Calculated properties

DFT (LDA) run on CdAgPS4 (I-4, no. 82) finished: K0 = 42 GPa
HSE06+BSE run on CS2 (carbon disulfide) (P4_2/mnm, no. 136), pressure: 0.5 GPa finished: EB of the lowest-lying direct exciton = 2.322 eV, first bright exciton energy EX = 3.146 eV
DFT-HSE06 run on BaPtO3 (barium platinate) (P6_3/mmc, no. 194) finished: density ρ = 8.269 g/cc, nearest-neighbor distance averaged over all atoms = 2.182 angstrom, unit-cell parameter a = 5.681 angstrom, c-axis length = 5.466 angstrom, Pt-site bond length averaged over the 6 nearest neighbours = 2.017 angstrom
rev-vdW-DF2 run on CrW2Te4Se2 (P3m1, no. 156) finished: ΔEf = -0.13 eV per atom
DFT-PBEsol run on Mg2SrSb2O8 (P-3, no. 147) finished: ΔEf = -2.02 eV per atom
LDA (VWN) run on Cu2Fe3Ho (P6/mmm, no. 191) finished: density of states within about 0.2 eV of the Fermi energy = 3.524 states/eV per atom, DOS spin polarization near EF = 7.05 %, highest spin moment of any atom = 1.949 μ_B
r²SCAN+SOC run on ordered Hf0.8Zr0.2Ag (P4/mmm, no. 123) (remark: doubtful) finished: density of states within about 0.2 eV of the Fermi energy = 0.967 states/eV per atom
DFT-HSE06 run on Mn2GeSe4 (I-42m, no. 121) finished: calculated VBM–CBM gap = 2.02 eV